Relaxed structures from a DFT study of an O vacancy near the interface of Al2O3 on In-terminated InP(001)

They can include metastable forms and reference structures, such as a clean host or a free molecule. Learned potentials proposed many of the starting structures, and made any amorphous part.

A reaction's end (Al58H4In56O97P48, charge +2), relaxed in r2SCAN:
263
Lattice="11.8136 0 0 0 11.8136 0 0.3338 0.4991 31.6408" pbc="T T T"
In 6.519 5.71 0.035
In 0.544 0.129 0.103
O 7.937 10.85 0.132
In 9.038 3.051 0.189
In 2.809 3.304 0.233
In 11.542 6.309 0.204
In 6.105 0.045 0.43
In 8.968 9.235 0.947
In 2.977 9.096 1.041
P 4.555 4.763 1.543
P 7.437 1.786 1.71
P 10.324 4.661 1.718
P 1.578 1.73 1.834
P 7.347 7.5 1.784
P 1.389 7.421 1.866
P 10.681 10.798 1.882
P 4.588 10.665 2.051
In 5.922 3.289 3.142
In 8.991 0.327 3.206
In 0.046 3.217 3.193
In 3.098 6.078 3.217
In 8.879 6.11 3.265
In 0.08 9.125 3.327
In 3.009 0.354 3.392
In 6.007 9.011 3.373
P 10.387 1.807 4.744
P 1.57 4.647 4.694
P 7.399 4.662 4.738
P 10.384 7.607 4.724
P 7.526 10.599 4.688
P 4.565 1.809 4.752
P 4.44 7.608 4.775
P 1.58 10.588 4.794
In 6.024 0.255 6.164
In 11.862 0.284 6.167
In 3.026 3.217 6.214
In 8.903 3.235 6.217
In 0.099 6.153 6.161
In 5.963 6.156 6.209
In 8.949 9.119 6.194
In 3.029 9.126 6.26
P 1.532 1.739 7.671
P 7.454 1.737 7.695
P 4.484 4.7 7.694
P 10.406 4.712 7.669
P 1.528 7.644 7.69
P 7.437 7.663 7.663
P 4.526 10.622 7.681
P 10.406 10.62 7.662
In 3.012 0.27 9.127
In 8.939 0.265 9.142
In 5.974 3.231 9.135
In 11.867 3.216 9.128
In 3.017 6.18 9.14
In 8.928 6.2 9.116
In 5.971 9.126 9.146
In 11.867 9.149 9.123
P 10.401 1.747 10.643
P 4.476 1.766 10.6
P 1.51 4.725 10.603
P 7.443 4.738 10.609
P 4.499 7.636 10.637
P 10.383 7.69 10.608
P 1.516 10.622 10.626
P 7.46 10.598 10.617
In 5.985 0.298 12.016
In 3.007 3.266 12.031
In 11.856 6.216 12.048
In 2.97 9.1 12.04
In 11.858 0.264 12.122
In 8.927 3.271 12.054
In 5.991 6.19 12.126
In 8.897 9.116 12.098
P 4.504 10.578 13.43
P 1.52 1.837 13.54
P 7.404 1.828 13.507
P 4.476 4.694 13.575
P 10.365 4.788 13.553
P 1.508 7.649 13.59
P 10.34 10.593 13.613
P 7.48 7.641 13.659
In 3.103 0.327 14.8
In 8.847 0.357 14.956
In 11.909 3.4 14.976
In 3.007 6.167 15.021
In 5.977 9.223 14.975
In 5.897 3.186 15.056
In 11.716 8.986 15.051
In 8.914 6.12 15.171
P 1.534 10.656 16.171
P 10.294 1.985 16.366
P 4.58 7.629 16.442
P 4.604 1.484 16.49
P 7.289 10.835 16.48
P 7.377 4.593 16.631
P 1.552 4.765 16.612
P 10.431 7.505 16.776
In 11.831 0.349 17.375
In 2.964 9.117 17.536
In 3.035 3.006 17.649
In 8.73 9.157 17.617
In 6.236 6.409 17.963
In 8.801 3.092 18.165
In 0.403 6.242 18.433
O 1.397 8.048 18.429
In 6.069 0.315 18.497
H 9.6 0.306 18.613
O 7.182 8.087 18.597
H 1.492 2.173 18.818
O 10.387 11.55 18.75
O 7.938 1.333 19.13
O 4.404 3.304 19.161
H 9.677 4.053 19.301
O 2.64 10.195 19.337
O 8.409 10.145 19.499
O 3.359 5.983 19.687
O 4.306 0.675 19.755
O 0.602 4.643 19.929
Al 1.308 9.064 19.851
O 5.533 10.194 19.867
Al 4.569 4.801 20.023
O 6.054 5.773 19.985
Al 6.985 9.194 19.975
Al 1.081 2.986 20.301
O 11.57 9.745 20.303
Al 9.948 10.629 20.308
Al 3.934 10.851 20.362
O 11.71 7.112 20.647
Al 4.397 2.2 20.761
Al 8.037 1.399 20.95
O 11.434 2.353 21.029
O 6.29 2.129 21.072
O 2.567 2.9 21.229
Al 3.072 6.801 21.17
O 2.276 8.336 21.157
O 9.748 0.364 21.34
Al 0.39 5.613 21.396
O 7.112 8.157 21.431
O 4.737 3.945 21.591
Al 6.176 6.637 21.574
O 8.57 3.02 21.665
Al 10.98 8.446 21.656
O 9.525 9.539 21.665
O 3.156 10.635 22.028
Al 10.267 3.295 22.121
Al 6.689 3.614 22.121
O 2.065 5.636 22.121
O 7.413 11.93 22.103
O 4.518 6.847 22.168
Al 11.311 0.925 22.26
O 4.309 1.109 22.343
O 10.908 4.917 22.39
Al 3.042 4.066 22.609
O 6.911 5.362 22.562
O 1.251 0.878 22.684
O 9.881 7.399 22.704
Al 8.431 8.51 22.719
Al 2.177 9.238 22.707
Al 6 0.985 22.804
O 0.368 9.039 22.847
Al 8.962 11.418 23.086
Al 2.893 12.09 23.069
O 10.916 2.277 23.445
O 10.833 11.437 23.437
O 6.518 2.592 23.544
Al 10.228 6.021 23.718
O 1.607 3.709 23.791
O 2.916 8.088 23.845
O 4.134 4.709 23.88
O 8.505 9.91 23.909
Al 3.805 6.524 24.022
O 7.59 7.625 24.049
Al 1.21 2.017 24.123
O 8.807 1.06 24.171
Al 11.825 10.206 24.153
Al 7.228 5.934 24.266
O 1.849 10.341 24.333
O 8.923 5.115 24.442
O 2.853 1.243 24.589
O 11.721 6.321 24.634
O 6.161 12.159 24.558
Al 7.302 1.684 24.822
Al 1.175 5.076 24.928
O 5.303 6.756 24.913
Al 10.26 1.588 25.16
Al 2.44 8.944 25.331
Al 8.164 8.875 25.343
Al 5.016 4.572 25.427
O 6.77 4.694 25.434
O 2.619 5.914 25.421
O 12.069 1.406 25.45
O 10.985 9.505 25.508
O 6.356 9.493 25.596
O 9.444 7.508 25.77
Al 8.502 4.079 25.93
Al 11.377 7.722 25.936
O 10.205 3.279 25.997
Al 3.736 1.38 26.142
O 4.623 2.955 26.147
Al 5.418 8.097 26.103
Al 6.087 11.173 26.06
O 7.818 2.446 26.26
O 1.261 8.274 26.423
O 3.756 8.688 26.437
O 9.728 0.418 26.515
O 1.052 4.223 26.487
O 4.574 11.751 26.733
O 8.582 9.66 26.933
Al 10.251 10.476 26.961
Al 0.757 0.939 27.055
O 4.507 5.298 27.064
Al 2.633 5.038 27.207
O 11.108 6.49 27.241
O 2.401 1.411 27.336
Al 11.406 3.558 27.282
Al 9.34 6.598 27.283
O 6.579 7.402 27.285
O 12.079 11.133 27.271
O 6.942 12.033 27.395
O 8.659 5 27.463
Al 8.42 1.24 27.622
Al 2.614 8.036 27.823
Al 4.843 3.604 27.925
O 11.531 1.958 28.073
O 1.933 6.377 28.152
Al 5.573 6.29 28.332
Al 7.656 8.812 28.302
O 3.103 3.746 28.414
O 10.815 9.405 28.465
Al 5.407 12.086 28.547
O 4.908 2.004 28.593
Al 12.095 6.096 28.618
O 4.165 7.49 28.618
O 6.078 9.657 28.628
O 6.18 4.585 28.686
O 8.861 7.438 28.696
O 8.581 2.633 28.779
Al 0.425 10.335 28.817
Al 7.91 4.216 28.948
O 11.68 4.393 28.855
O 2.014 9.482 28.898
Al 3.094 1.879 28.981
O 9.237 12.074 29.044
O 3.707 11.902 29.349
Al 10.668 1.196 29.459
Al 5.189 8.532 29.615
Al 10.021 8.374 29.722
O 11.483 7.095 29.844
O 8.47 9.505 29.8
O 11.811 11.688 29.927
O 6.176 7.088 29.954
Al 3.04 10.472 30.009
Al 8.073 11.179 30.028
O 6.476 11.994 30.022
O 1.756 2.119 30.165
Al 0.592 3.465 30.215
O 8.168 4.82 30.636
O 10.933 2.46 30.759
O 4.198 9.357 30.757
H 4.309 2.946 30.882
O 1.318 4.726 31.205
O 10.405 8.448 31.466
O 2.135 10.825 31.461

A reaction's end (Al58H4In56O97P48, charge +2), relaxed in r2SCAN under constraints:
263
Lattice="11.8136 0 0 0 11.8136 0 0.3338 0.4991 31.6408" pbc="T T T"
In 6.499 5.739 0.018
In 0.546 0.133 0.103
O 7.923 10.832 0.138
In 9.015 3.063 0.174
In 2.8 3.322 0.232
In 11.521 6.316 0.199
In 6.096 0.034 0.442
In 2.974 9.082 1.025
In 8.963 9.232 0.97
P 4.556 4.767 1.539
P 7.438 1.78 1.703
P 10.318 4.653 1.711
P 1.584 1.728 1.829
P 7.34 7.492 1.791
P 1.386 7.409 1.856
P 10.686 10.792 1.883
P 4.58 10.645 2.051
In 5.924 3.282 3.135
In 8.992 0.32 3.206
In 0.043 3.205 3.19
In 3.095 6.069 3.217
In 8.877 6.094 3.265
In 0.085 9.111 3.325
In 3.008 0.341 3.391
In 6.002 8.998 3.382
P 4.577 1.789 4.742
P 10.398 1.786 4.747
P 1.577 4.625 4.691
P 7.408 4.639 4.737
P 10.394 7.584 4.716
P 7.535 10.579 4.685
P 4.445 7.585 4.783
P 1.59 10.564 4.791
In 6.032 0.234 6.163
In 11.87 0.251 6.17
In 3.04 3.192 6.208
In 8.912 3.211 6.221
In 0.106 6.128 6.16
In 5.974 6.128 6.214
In 8.96 9.094 6.189
In 3.036 9.104 6.268
P 1.558 1.698 7.659
P 7.471 1.703 7.695
P 4.504 4.662 7.695
P 10.425 4.68 7.671
P 1.541 7.611 7.691
P 7.461 7.629 7.66
P 4.545 10.594 7.684
P 10.422 10.576 7.665
In 3.03 0.237 9.136
In 8.955 0.224 9.141
In 5.991 3.19 9.142
In 11.894 3.171 9.114
In 3.035 6.145 9.137
In 8.95 6.168 9.124
In 5.997 9.093 9.142
In 11.877 9.099 9.138
P 4.5 1.725 10.615
P 10.442 1.691 10.626
P 1.543 4.667 10.589
P 7.472 4.691 10.611
P 4.531 7.593 10.623
P 10.412 7.63 10.64
P 1.536 10.576 10.624
P 7.485 10.555 10.622
In 6.002 0.241 12.03
In 3.036 3.234 12.047
In 8.98 3.22 12.031
In 3.003 9.055 12.025
In 11.881 0.21 12.133
In 6.017 6.148 12.12
In 11.884 6.115 12.06
In 8.925 9.079 12.115
P 4.502 10.535 13.439
P 1.549 1.792 13.541
P 7.469 1.774 13.479
P 4.514 4.658 13.595
P 10.419 4.671 13.584
P 1.575 7.551 13.553
P 10.379 10.542 13.634
P 7.501 7.59 13.654
In 3.127 0.312 14.83
In 8.865 0.315 14.981
In 5.993 3.147 15.021
In 11.812 8.895 15
In 5.956 9.142 14.963
In 11.923 3.251 15.053
In 3.058 6.135 15.065
In 8.953 6.053 15.136
P 1.579 10.571 16.148
P 7.281 10.749 16.428
P 4.774 1.38 16.461
P 10.356 1.821 16.495
P 4.612 7.603 16.536
P 7.425 4.59 16.637
P 1.561 4.711 16.667
P 10.479 7.431 16.694
In 3.37 3.142 17.358
In 11.542 11.643 17.382
In 8.857 9.187 17.544
In 3.024 9.146 17.645
In 6.405 6.479 17.997
In 8.878 3.108 18.173
In 0.403 6.318 18.441
O 10.091 10.694 18.448
O 1.369 8.137 18.466
In 6.387 11.952 18.614
O 7.439 8.113 18.703
H 1.097 1.587 18.794
H 1.516 1.044 19.116
O 7.921 1.529 19.182
O 4.378 3.288 19.151
H 9.75 4.141 19.254
O 2.49 10.375 19.329
O 3.257 5.968 19.68
O 7.801 10.624 19.718
O 4.551 0.548 19.812
O 5.176 9.714 19.821
Al 1.232 9.192 19.871
O 0.512 4.715 19.977
Al 4.501 4.814 19.991
O 5.977 5.81 19.968
Al 6.83 9.178 20.009
Al 9.665 10.682 20.192
Al 3.89 10.777 20.351
O 11.575 9.923 20.453
Al 0.967 3.165 20.561
O 11.645 7.192 20.611
Al 4.452 2.172 20.716
Al 8.012 1.461 20.974
O 6.269 2.19 21.132
O 11.335 2.403 21.064
Al 2.991 6.832 21.144
O 2.234 8.392 21.13
O 2.525 2.897 21.189
O 9.692 0.383 21.271
O 9.342 9.376 21.338
Al 0.287 5.733 21.436
O 6.986 8.143 21.463
O 4.666 3.972 21.568
Al 6.07 6.637 21.574
Al 10.928 8.544 21.601
O 8.523 3.075 21.735
O 3.116 10.663 22.033
O 1.985 5.666 22.118
Al 11.243 0.923 22.24
Al 10.194 3.363 22.217
Al 6.671 3.656 22.163
O 4.419 6.83 22.166
O 7.38 12.042 22.186
O 4.253 1.175 22.346
O 10.851 4.982 22.442
Al 3.036 4.093 22.587
O 6.839 5.398 22.577
Al 8.371 8.497 22.631
O 1.191 0.909 22.671
O 9.876 7.479 22.718
Al 2.121 9.264 22.697
Al 5.94 1.063 22.841
O 0.312 9.039 22.868
Al 2.846 12.117 23.048
Al 8.873 11.51 23.143
O 10.749 11.441 23.404
O 10.864 2.279 23.464
O 6.451 2.659 23.603
O 1.579 3.716 23.757
Al 10.159 6.136 23.797
O 2.88 8.124 23.835
O 8.514 9.913 23.797
O 4.105 4.722 23.882
Al 3.773 6.553 24.014
O 7.593 7.65 24.038
Al 1.172 2.028 24.125
Al 11.774 10.23 24.137
O 8.754 1.114 24.241
Al 7.143 5.985 24.279
O 1.798 10.38 24.322
O 8.869 5.142 24.44
O 6.101 0.398 24.588
O 2.809 1.246 24.588
O 11.713 6.357 24.638
Al 7.233 1.738 24.877
Al 1.153 5.097 24.9
O 5.299 6.815 24.859
Al 10.227 1.628 25.198
Al 8.182 8.901 25.278
Al 2.425 8.995 25.314
Al 4.987 4.524 25.41
O 6.728 4.725 25.446
O 2.592 5.94 25.401
O 12.036 1.423 25.456
O 10.963 9.538 25.512
O 6.366 9.534 25.555
O 9.47 7.499 25.704
Al 8.467 4.119 25.931
Al 11.395 7.754 25.928
O 10.178 3.315 26.005
Al 3.706 1.366 26.137
O 4.612 2.928 26.142
Al 5.417 8.142 26.062
Al 6.066 11.192 26.072
O 7.783 2.495 26.304
O 1.261 8.316 26.419
O 3.753 8.725 26.407
O 9.709 0.446 26.541
O 1.035 4.237 26.46
O 4.548 11.749 26.752
O 8.583 9.663 26.886
O 4.486 5.297 27.024
Al 10.242 10.499 26.964
Al 0.738 0.96 27.06
Al 2.614 5.056 27.186
O 11.108 6.529 27.237
O 6.568 7.424 27.243
O 2.383 1.42 27.338
Al 11.395 3.584 27.28
Al 9.343 6.624 27.251
O 12.065 11.154 27.272
O 6.927 12.061 27.397
O 8.646 5.036 27.459
Al 8.399 1.272 27.649
Al 2.609 8.06 27.797
Al 4.827 3.615 27.919
O 11.514 1.984 28.073
O 1.925 6.4 28.13
Al 5.563 6.308 28.289
Al 7.643 8.832 28.262
O 3.085 3.762 28.393
O 10.799 9.432 28.466
O 4.896 2.021 28.602
Al 12.092 6.125 28.614
O 4.159 7.504 28.581
O 6.058 9.675 28.579
Al 5.39 12.101 28.556
O 6.163 4.608 28.662
O 8.853 7.467 28.656
O 8.569 2.666 28.8
O 11.679 4.42 28.847
Al 0.417 10.352 28.817
Al 7.895 4.25 28.943
O 2.008 9.499 28.885
Al 3.08 1.897 28.982
O 9.22 12.104 29.064
O 3.692 11.922 29.358
Al 10.662 1.216 29.465
Al 5.183 8.548 29.581
Al 9.998 8.392 29.709
O 11.476 7.122 29.838
O 8.445 9.521 29.764
O 6.173 7.108 29.919
O 11.805 11.706 29.926
Al 3.032 10.482 30.002
Al 8.063 11.188 30.035
O 6.463 11.994 30.028
O 1.741 2.136 30.159
Al 0.582 3.486 30.212
O 8.15 4.85 30.63
O 4.197 9.364 30.733
O 10.923 2.484 30.756
H 4.286 2.979 30.855
O 1.31 4.745 31.201
O 10.365 8.445 31.457
O 2.124 10.818 31.455

A reaction's end (Al58H4In56O97P48, charge +2), relaxed in r2SCAN:
263
Lattice="11.8136 0 0 0 11.8136 0 0.3338 0.4991 31.6408" pbc="T T T"
In 6.497 5.722 0.013
In 0.527 0.134 0.085
O 7.919 10.855 0.115
In 9.017 3.062 0.169
In 2.789 3.317 0.215
In 11.519 6.324 0.187
In 6.089 0.053 0.414
In 8.954 9.246 0.938
In 2.962 9.104 1.023
P 4.537 4.776 1.526
P 7.421 1.797 1.693
P 10.306 4.671 1.7
P 1.562 1.741 1.815
P 7.329 7.51 1.767
P 1.371 7.432 1.85
P 10.666 10.81 1.868
P 4.571 10.675 2.034
In 5.909 3.304 3.125
In 8.978 0.343 3.193
In 0.034 3.23 3.176
In 3.084 6.092 3.202
In 8.864 6.123 3.249
In 0.068 9.14 3.314
In 2.995 0.369 3.376
In 5.993 9.025 3.357
P 4.553 1.824 4.735
P 10.376 1.823 4.73
P 1.557 4.661 4.679
P 7.386 4.676 4.723
P 10.37 7.622 4.707
P 7.513 10.613 4.672
P 4.427 7.623 4.761
P 1.567 10.604 4.78
In 6.014 0.273 6.149
In 0.088 6.172 6.144
In 11.853 0.304 6.156
In 3.018 3.235 6.198
In 8.894 3.253 6.203
In 5.953 6.173 6.196
In 3.019 9.145 6.246
In 8.938 9.137 6.179
P 7.429 7.681 7.649
P 10.396 10.637 7.648
P 1.527 1.759 7.659
P 7.445 1.755 7.68
P 4.475 4.718 7.681
P 10.398 4.732 7.655
P 1.518 7.663 7.674
P 4.517 10.642 7.667
In 3.008 0.291 9.117
In 8.931 0.285 9.129
In 11.867 3.245 9.114
In 5.967 3.25 9.122
In 3.009 6.203 9.126
In 8.924 6.223 9.104
In 5.966 9.149 9.132
In 11.86 9.169 9.11
P 4.474 1.787 10.593
P 10.404 1.768 10.62
P 1.502 4.759 10.598
P 7.438 4.758 10.594
P 4.492 7.66 10.622
P 10.378 7.713 10.599
P 1.511 10.643 10.611
P 7.452 10.619 10.606
In 5.983 0.32 12.014
In 3.002 3.294 12.014
In 8.938 3.297 12.028
In 2.966 9.124 12.028
In 11.855 0.288 12.108
In 5.989 6.217 12.107
In 11.856 6.256 12.053
In 8.896 9.144 12.089
P 4.49 10.605 13.423
P 7.448 1.831 13.483
P 1.516 1.866 13.522
P 10.362 4.814 13.541
P 4.472 4.723 13.558
P 1.495 7.706 13.6
P 7.476 7.665 13.644
P 10.34 10.62 13.6
In 3.072 0.339 14.796
In 8.886 0.382 14.982
In 5.95 3.216 14.984
In 11.878 3.397 14.964
In 3.002 6.21 14.996
In 5.969 9.243 14.957
In 11.726 9.072 15.085
In 8.919 6.154 15.16
P 1.476 10.785 16.238
P 4.681 1.483 16.416
P 10.318 1.989 16.402
P 4.56 7.668 16.436
P 7.291 10.845 16.46
P 7.369 4.626 16.609
P 1.535 4.788 16.594
P 10.444 7.528 16.762
In 3.226 3.16 17.434
In 2.932 9.185 17.485
In 11.981 0.59 17.631
In 8.737 9.174 17.599
In 6.223 6.437 17.943
In 8.788 3.115 18.141
In 0.405 6.269 18.442
O 1.392 8.081 18.402
In 6.084 0.309 18.484
H 9.631 0.332 18.613
O 7.193 8.097 18.583
H 1.184 1.903 18.843
O 10.418 11.589 18.781
O 7.918 1.355 19.122
O 4.384 3.332 19.116
H 9.608 4.074 19.321
O 2.635 10.225 19.324
O 8.394 10.179 19.472
O 4.307 0.682 19.718
O 3.299 5.989 19.658
Al 1.309 9.101 19.82
O 0.559 4.6 19.895
O 5.529 10.204 19.855
Al 4.522 4.821 19.998
O 6.005 5.795 19.96
Al 6.983 9.205 19.957
Al 1.004 2.94 20.283
O 11.561 9.741 20.289
Al 9.935 10.635 20.296
Al 3.933 10.866 20.348
O 11.679 7.076 20.61
Al 4.362 2.207 20.718
Al 7.996 1.408 20.939
O 11.363 2.346 21.041
O 6.251 2.149 21.053
Al 3.023 6.803 21.147
O 2.239 8.342 21.134
O 2.519 2.877 21.163
O 9.702 0.353 21.356
Al 0.351 5.576 21.365
O 7.085 8.16 21.41
O 4.673 3.947 21.556
Al 6.137 6.647 21.551
Al 10.964 8.428 21.62
O 9.505 9.506 21.615
O 8.524 3.022 21.673
O 3.135 10.636 22.01
Al 10.215 3.293 22.134
Al 6.661 3.617 22.108
O 2.024 5.622 22.089
O 4.475 6.843 22.139
O 7.364 11.944 22.092
Al 11.265 0.923 22.269
O 4.265 1.118 22.312
O 10.875 4.908 22.382
O 6.866 5.366 22.539
Al 3.005 4.057 22.569
O 1.212 0.879 22.672
O 9.863 7.389 22.681
Al 8.415 8.503 22.689
Al 2.145 9.239 22.687
Al 5.952 0.996 22.791
O 0.336 9.031 22.826
Al 2.858 12.089 23.046
Al 8.916 11.435 23.079
O 10.794 11.436 23.443
O 10.871 2.275 23.451
O 6.467 2.599 23.533
Al 10.198 6.019 23.707
O 1.58 3.699 23.761
O 2.884 8.082 23.819
O 4.099 4.701 23.851
O 8.482 9.907 23.873
Al 3.776 6.518 23.996
O 7.571 7.624 24.023
Al 1.186 2.011 24.117
Al 11.79 10.195 24.133
O 8.761 1.066 24.169
Al 7.186 5.939 24.245
O 1.816 10.335 24.31
O 8.887 5.109 24.419
O 6.114 12.165 24.544
O 2.825 1.232 24.573
O 11.693 6.313 24.62
Al 7.254 1.692 24.814
Al 1.149 5.069 24.901
O 5.281 6.761 24.875
Al 10.226 1.588 25.154
Al 2.411 8.937 25.306
Al 8.142 8.874 25.313
O 12.04 1.411 25.443
Al 4.982 4.551 25.398
O 6.735 4.692 25.41
O 2.591 5.911 25.395
O 10.957 9.498 25.493
O 6.332 9.494 25.568
O 9.418 7.501 25.745
Al 8.468 4.082 25.912
Al 11.351 7.715 25.918
O 10.171 3.28 25.988
Al 6.059 11.17 26.044
Al 3.708 1.367 26.127
O 4.597 2.941 26.125
Al 5.393 8.097 26.072
O 7.781 2.451 26.25
O 1.235 8.271 26.403
O 3.73 8.683 26.41
O 9.699 0.417 26.503
O 1.027 4.217 26.46
O 4.545 11.74 26.722
O 8.555 9.658 26.907
Al 10.224 10.473 26.942
Al 0.73 0.937 27.044
O 4.479 5.292 27.032
Al 2.605 5.035 27.184
O 11.079 6.489 27.226
O 2.375 1.405 27.32
Al 11.381 3.556 27.264
Al 9.311 6.599 27.263
O 6.55 7.401 27.257
O 12.052 11.13 27.252
O 8.623 5.005 27.444
O 6.915 12.033 27.376
Al 8.39 1.242 27.61
Al 2.587 8.034 27.799
Al 4.817 3.6 27.904
O 11.505 1.959 28.059
O 1.905 6.375 28.128
Al 5.545 6.289 28.305
Al 7.627 8.814 28.277
O 3.076 3.744 28.389
O 10.786 9.407 28.448
Al 5.381 12.08 28.532
O 4.883 2.001 28.574
Al 12.069 6.097 28.602
O 4.137 7.486 28.595
O 6.045 9.659 28.599
O 6.149 4.586 28.665
O 8.833 7.442 28.674
O 8.549 2.636 28.765
O 11.659 4.393 28.835
Al 0.398 10.334 28.801
Al 7.879 4.22 28.93
O 1.987 9.48 28.878
Al 3.07 1.877 28.964
O 9.211 12.079 29.031
O 3.681 11.901 29.335
Al 10.644 1.197 29.446
Al 5.161 8.532 29.59
Al 9.99 8.378 29.703
O 11.454 7.096 29.827
O 8.438 9.508 29.776
O 6.152 7.091 29.927
O 11.788 11.689 29.91
Al 3.013 10.47 29.99
Al 8.05 11.182 30.014
O 6.452 11.991 30.007
O 1.733 2.12 30.147
Al 0.572 3.468 30.197
O 8.142 4.827 30.616
O 10.911 2.465 30.743
O 4.173 9.355 30.735
H 4.288 2.966 30.857
O 1.298 4.732 31.183
O 10.382 8.46 31.445
O 2.111 10.826 31.443
